DFT results

CuZn2P2O8 in I4cm / hybrid DFT (HSE06) / theoretical lowest direct bandgap: 4.24 eV
AlCdBaF7 in P21/c / DFT (r2SCAN) / atomic volume: 13.4 Å³/atom
Tc6Ti2Mn3Cu3Ca2O24 in R-3 / r²SCAN+U / magnetization allowing for noncollinear spins: 0.25 T / EFM − E_min (minimum over collinear and non-collinear orders): 162 meV per magnetic atom
InSi6 in P-3m1 / DFT (r2SCAN) / atomic volume: 20.5 Å³/atom
Y3MnO6 in C2/m / r²SCAN+U (remark: the magnetic order is undecided) / net magnetic moment μ: 0.00 μB/atom
BaGe2 in P4332 / hybrid DFT (HSE06) / theoretical lowest direct bandgap: 0.56 eV / crystallographic density Dx: 5.61 g/cc / ΔE vs. competing phases: 40 meV atom⁻¹ [measured: BaGe2 (orthorhombic BaSi2 type, Pnma): density 5.14 g/cm³; BaGe2 (orthorhombic, Pnma): band gap 1.0 eV]
MoTa2N5 in P2/c / DFT (r2SCAN) / atomic volume: 12.6 Å³/atom
Cu2YSi in P63/mmc / the learned potential PET-MAD, at its own relaxed structure and not DFT's / mean atomic volume of the MLFF-optimized structure: 15.72 Å³/atom / formation energy ΔEf with structures relaxed and evaluated by a machine-learned interatomic potential: -0.387 eV per atom / machine-learned force field energy above the hull of competing phases at MLFF-optimised geometries: 174 meV atom⁻¹
Fe6CdAg4Cs2F26 in Cm / DFT (r2SCAN) / crystallographic density Dx: 4.56 g/cc / ΔE vs. competing phases: 16 meV atom⁻¹ / cohesion energy: 4.03 eV per atom
(C6H16O3N2)Cl2·H2O in P1 / r²SCAN+rVV10 / E_f: -0.58 eV per atom
ZnBaSbTe4 in Pc / DFT (r2SCAN) / theoretical VBM–CBM gap: 0.00 eV
Co4As11Te in Cm, (010)-oriented surface / DFT (r2SCAN) / specific surface energy: 0.86 J/m^2